formula  space group  method  C33 [GPa]  C44 [GPa]  Poisson's ratio νH in the Hill approximation  longitudinal wave velocity of the polycrystalline aggregate [km s⁻¹]  transverse elastic wave velocity in the polycrystal [km s⁻¹]  Debye temperature from elastic constants [K]
tetragonal BaMgPF  P4/nmm  r²SCAN+rVV10  72.08  33.47  0.247  4.944  2.864  338.7